First-principles data

reaction MnH(CO)(g) → Mn(CO)(g) + H(g) / PBE0-D3(BJ)//ωB97X-D3(BJ) (remark: not checked against measurements; a ligand is only loosely held, with no true bond) / bond cleavage energy at 0 K: 2.61 eV
gas-phase reaction GeH3(NEtMe) → GeH2 + HNEtMe / ωB97M-V//PBE0-D3(BJ) (remark: not checked against measurements) / Δ‡H at 298 K (one step): 215.5 kJ mol⁻¹ / Gibbs activation energy of the one-step reaction at 298 K and 1 bar: 216 kJ mol⁻¹ / Gibbs activation energy of the one-step reaction at 500 K and 1 bar: 216 kJ mol⁻¹ / Gibbs activation energy of the one-step reaction at 700 K and 1 bar: 216 kJ mol⁻¹
reaction Ti(N(CH3)2)4* → Ti(N(CH3)2)3* + N(CH3)2* on Si-terminated C54-TiSi2(111) precovered with 8.8 Cl per nm², simulation cell of 1.82 nm² in the surface plane / RPBE//rev-vdW-DF2 (remark: the surface itself rearranges; an adsorbed state may be short-lived; only a state on top of the layer, and a chemisorbed one may have been missed; the layer rearranges into a higher form than its reference, and a lower one may exist; may include a further rebuilding of the surface; only an estimate, as no saddle converged; the reactant is unbound in this method, so this means little) / barrier height from the adsorbed reactant to the transition state: 2.20 eV
Ir(111) under a methylated silica monolayer that faces it with 4 metal-bound oxygens per Si8O12 cell, a model of a low-k dielectric / RPBE+D4 (remark: not checked against measurements; an idealized interface; its dispersion energy is unsure) / energy gained as the hydroxylated monolayer bonds to the metal and releases H2 (positive if favorable): 0.067 J/m²